DFT results

Task: estimate the LDA on r²SCAN+rVV10 geometries result for a slab model of the orthorhombic Pca21 ZrO2 (010) surface (free-standing, 6 cation layers) (P ∥ c, 2 × (O → NH) per face, 27 Å² cell) (remark: not checked against measurements).
Answer: surface energy (mean of both faces, relative to the crystal and free NH3 and H2O at 0 K) 2.85 J/m2, energy relative to the bulk monoclinic (P21/c) phase and free NH3 and H2O at 0 K 836.1 meV per cation, energy of the crystal that it was cut from relative to the bulk monoclinic (P21/c) phase 40.1 meV per cation and energy change from the bare film (per O replaced by NH, taking up NH3 and giving off H2O, negative if favorable) 0.774 eV

Task: estimate the one-shot HSE06 on r²SCAN+rVV10 orbitals and geometries result for a freestanding (011)-oriented antipolar Pbca HfO2 thin film with a thickness of 5 cation layers (10.0 x 5.2 x 5.0 Å reference cell for hkl, uncovered surfaces) (remark: not checked against measurements; it may have no barrier to the lower form; only metastable).
Answer: surface energy (mean of both faces) 1.80 J/m2 and energy relative to the bulk monoclinic (P21/c) phase 868.1 meV per cation

Task: estimate the one-shot HSE06 on r²SCAN+rVV10 orbitals and geometries result for a slab model of the orthorhombic Pca21 Hf0.5Zr0.5O2 (110) surface (free-standing, 6 cation layers) (P ∥ c, alternating Hf/Zr planes, unpassivated) (remark: not checked against measurements).
Answer: surface energy (mean of both faces) 1.58 J/m2, energy relative to the bulk monoclinic (P21/c) phase 670.2 meV per cation and energy of the crystal that it was cut from relative to the bulk monoclinic (P21/c) phase 66.7 meV per cation